gaseous InFBr, name: bromofluoroindium | ωB97M-V without VV10//ωB97X-D3(BJ) | permanent dipole moment (PDM): 2.81 D
an isolated pair of neutral Be and Ni atoms, lowest electronic state found, positive if the Ni end is positive | scalar-relativistic r2SCAN | dipole moment μ at an interatomic distance of 0.35 Å: -0.82 D | dipole moment μ at an interatomic distance of 0.4 Å: -1.07 D | dipole moment μ at an interatomic distance of 0.45 Å: -1.34 D | dipole moment μ at an interatomic distance of 0.5 Å: -1.62 D | dipole moment μ at an interatomic distance of 0.6 Å: -2.11 D | dipole moment μ at an interatomic distance of 0.7 Å: -4.66 D
gaseous SiH3SiH2 | ωB97X-D3(BJ) | electric dipole magnitude: 0.06 D
gaseous HfI(NMe2)3, name: tris(dimethylamido)iodohafnium | ωB97M-V without VV10//ωB97X-D3(BJ) | permanent dipole moment (PDM): 3.45 D
an isolated pair of neutral Si and Hg atoms, lowest electronic state found, positive if the Hg end is positive | scalar-relativistic r2SCAN | dipole moment μ at an interatomic distance of 2 Å: 1.70 D | dipole moment μ at an interatomic distance of 2.2 Å: 1.86 D | dipole moment μ at an interatomic distance of 2.4 Å: 1.92 D
isolated neutral Sr–Os diatomic system, lowest-energy state found, μ > 0 for Os(δ+) polarity | scalar-relativistic r2SCAN | dipole moment μ at an interatomic distance of 1.4 Å: -0.57 D | dipole moment μ at an interatomic distance of 1.5 Å: -1.21 D | dipole moment μ at an interatomic distance of 1.6 Å: -1.94 D | dipole moment μ at an interatomic distance of 1.8 Å: -5.71 D | dipole moment μ at an interatomic distance of 2 Å: -6.35 D | dipole moment μ at an interatomic distance of 2.2 Å: -6.96 D
gaseous Ta(NEt2)5, from the crystal with space group P1, 3 formula units per primitive cell, hypothetical packing copied from the Nb analogue | rev-vdW-DF2 | magnitude of the molecular dipole: 0.09 D | mean bond length ⟨d(Ta–N)⟩: 2.045 Å
gaseous SiMe2(tBu), name: (tert-butyl)dimethylsilicon | ωB97M-V without VV10//ωB97X-D3(BJ) | permanent dipole moment (PDM): 0.61 D
gaseous tBuCOOH, name: pivalic acid | ωB97M-V without VV10//ωB97X-D3(BJ) | permanent dipole moment (PDM): 1.74 D | orientationally averaged static electronic polarizability: 10.4 Å³
gaseous AlMe2(OPh) | PBE0-D3(BJ) | dipole moment of the molecule, μ: 1.51 D | energy of the highest-lying occupied molecular orbital: -6.39 eV | calculated ΔE_HOMO-LUMO: 5.87 eV | zero-point energy (ZPE): 436.4 kJ mol⁻¹ | absolute entropy at 298 K (standard state): 454 J/(mol K) | harmonic wavenumber of the strongest infrared band: 1331 1/cm
gaseous [SnBr2]2 | PBE0-D3(BJ) | dipole moment of the molecule, μ: 2.11 D | energy of the highest-lying occupied molecular orbital: -7.43 eV | calculated ΔE_HOMO-LUMO: 5.02 eV | zero-point energy (ZPE): 8.7 kJ mol⁻¹ | absolute entropy at 298 K (standard state): 478 J/(mol K) | harmonic wavenumber of the strongest infrared band: 159 1/cm
isolated neutral Sn–Os diatomic system, lowest-energy state found, μ > 0 for Os(δ+) polarity | scalar-relativistic r2SCAN | dipole moment μ at an interatomic distance of 1.5 Å: -0.76 D | dipole moment μ at an interatomic distance of 1.6 Å: -0.87 D | dipole moment μ at an interatomic distance of 1.8 Å: 0.61 D | dipole moment μ at an interatomic distance of 2 Å: 0.54 D | dipole moment μ at an interatomic distance of 2.2 Å: 0.34 D
gaseous SiHClBr2, name: dibromochlorosilane | ωB97M-V without VV10//ωB97X-D3(BJ) | permanent dipole moment (PDM): 0.70 D | orientationally averaged static electronic polarizability: 12.0 Å³
isolated neutral Ar–Lu diatomic system, lowest-energy state found, μ > 0 for Lu(δ+) polarity | scalar-relativistic r2SCAN | dipole moment μ at an interatomic distance of 2.2 Å: -3.38 D | dipole moment μ at an interatomic distance of 2.4 Å: -3.50 D | dipole moment μ at an interatomic distance of 2.6 Å: -2.41 D | dipole moment μ at an interatomic distance of 2.8 Å: -1.94 D | dipole moment μ at an interatomic distance of 3 Å: -1.51 D | dipole moment μ at an interatomic distance of 3.25 Å: -1.04 D
gaseous Sr(OMe)2 | PBE0-D3(BJ) | dipole moment of the molecule, μ: 4.07 D | energy of the highest-lying occupied molecular orbital: -6.17 eV | calculated ΔE_HOMO-LUMO: 4.84 eV | zero-point energy (ZPE): 210.7 kJ mol⁻¹ | absolute entropy at 298 K (standard state): 400 J/(mol K) | harmonic wavenumber of the strongest infrared band: 1179 1/cm
gaseous [Zn(SiMe3)2]2 | PBE0-D3(BJ) | dipole moment of the molecule, μ: 0.00 D | energy of the highest-lying occupied molecular orbital: -5.83 eV | calculated ΔE_HOMO-LUMO: 4.07 eV | zero-point energy (ZPE): 1171.2 kJ mol⁻¹ | absolute entropy at 298 K (standard state): 889 J/(mol K) | harmonic wavenumber of the strongest infrared band: 849 1/cm
gaseous Ti(NMe2)3(Me-amd), Me-amd: N,N'-dimethylacetamidinato | PBE0-D3(BJ) | dipole moment of the molecule, μ: 2.62 D | energy of the highest-lying occupied molecular orbital: -5.40 eV | calculated ΔE_HOMO-LUMO: 5.00 eV | zero-point energy (ZPE): 986.7 kJ mol⁻¹ | absolute entropy at 298 K (standard state): 682 J/(mol K) | harmonic wavenumber of the strongest infrared band: 2960 1/cm
isolated neutral Zn–Ta diatomic system, lowest-energy state found, μ > 0 for Ta(δ+) polarity | scalar-relativistic r2SCAN | dipole moment μ at an interatomic distance of 0.35 Å: 0.13 D | dipole moment μ at an interatomic distance of 0.4 Å: 1.79 D | dipole moment μ at an interatomic distance of 0.45 Å: 2.08 D | dipole moment μ at an interatomic distance of 0.5 Å: 2.34 D | dipole moment μ at an interatomic distance of 0.6 Å: 3.79 D | dipole moment μ at an interatomic distance of 0.7 Å: 4.00 D
gaseous BiH2(SiMe3) | PBE0-D3(BJ) | dipole moment of the molecule, μ: 1.46 D | energy of the highest-lying occupied molecular orbital: -6.55 eV | calculated ΔE_HOMO-LUMO: 6.01 eV | zero-point energy (ZPE): 324.3 kJ mol⁻¹ | absolute entropy at 298 K (standard state): 424 J/(mol K) | harmonic wavenumber of the strongest infrared band: 1813 1/cm
gaseous CoCp(N2), name: (cyclopentadienyl)(dinitrogen)cobalt | ωB97M-V without VV10//ωB97X-D3(BJ) | permanent dipole moment (PDM): 1.51 D
gaseous [TaMe5]2 | PBE0-D3(BJ) | dipole moment of the molecule, μ: 0.01 D | energy of the highest-lying occupied molecular orbital: -7.05 eV | calculated ΔE_HOMO-LUMO: 5.66 eV | zero-point energy (ZPE): 919.1 kJ mol⁻¹ | absolute entropy at 298 K (standard state): 758 J/(mol K) | harmonic wavenumber of the strongest infrared band: 3090 1/cm
isolated neutral Ba–Ta diatomic system, lowest-energy state found, μ > 0 for Ta(δ+) polarity | scalar-relativistic r2SCAN | dipole moment μ at an interatomic distance of 2.6 Å: -7.19 D
gaseous SnCl3I, name: trichloroiodotin | ωB97M-V without VV10//ωB97X-D3(BJ) | permanent dipole moment (PDM): 1.42 D
gaseous CF3CHFCHF2, name: 1,1,1,2,3,3-hexafluoropropane | ωB97M-V without VV10//ωB97X-D3(BJ) | permanent dipole moment (PDM): 0.22 D | orientationally averaged static electronic polarizability: 6.55 Å³
gaseous Bi(nPr)Cl2 | PBE0-D3(BJ) | dipole moment of the molecule, μ: 4.27 D | energy of the highest-lying occupied molecular orbital: -7.38 eV | calculated ΔE_HOMO-LUMO: 5.55 eV | zero-point energy (ZPE): 250.5 kJ mol⁻¹ | absolute entropy at 298 K (standard state): 421 J/(mol K) | harmonic wavenumber of the strongest infrared band: 318 1/cm
gaseous SiH2(NEtMe), name: (ethylmethylamido)dihydridosilicon | ωB97M-V without VV10//ωB97X-D3(BJ) | permanent dipole moment (PDM): 1.70 D
gaseous TiCl3(NHiPr) | PBE0-D3(BJ) | dipole moment of the molecule, μ: 3.84 D | energy of the highest-lying occupied molecular orbital: -7.91 eV | calculated ΔE_HOMO-LUMO: 5.01 eV | zero-point energy (ZPE): 300.3 kJ mol⁻¹ | absolute entropy at 298 K (standard state): 456 J/(mol K) | harmonic wavenumber of the strongest infrared band: 502 1/cm
gaseous ClF3 | PBE0-D3(BJ) | dipole moment of the molecule, μ: 0.56 D | energy of the highest-lying occupied molecular orbital: -9.82 eV | calculated ΔE_HOMO-LUMO: 6.10 eV | zero-point energy (ZPE): 19.0 kJ mol⁻¹ | absolute entropy at 298 K (standard state): 281 J/(mol K) | harmonic wavenumber of the strongest infrared band: 719 1/cm
gaseous Ru(CH3O)(EtCp) | ωB97X-D3(BJ) | electric dipole magnitude: 1.55 D
gaseous Al(SiCl2F)F2 | ωB97X-D3(BJ) | electric dipole magnitude: 0.28 D
gaseous Ru(EtCp)2 | PBE0-D3(BJ) | static dipole moment: 0.11 D | highest occupied molecular orbital (HOMO) level: -5.91 eV | calculated E_LUMO − E_HOMO: 5.73 eV | zero-point energy (ZPE): 741.9 kJ mol⁻¹ | standard molar entropy S°_m(298 K): 490 J/(mol K)
an isolated pair of neutral Ge and Tc atoms, lowest electronic state found, positive if the Tc end is positive | scalar-relativistic r2SCAN | dipole moment μ at an interatomic distance of 1.3 Å: 0.90 D | dipole moment μ at an interatomic distance of 1.4 Å: 0.76 D | dipole moment μ at an interatomic distance of 1.5 Å: 1.03 D | dipole moment μ at an interatomic distance of 1.6 Å: 0.70 D | dipole moment μ at an interatomic distance of 1.8 Å: 1.50 D | dipole moment μ at an interatomic distance of 2 Å: 1.87 D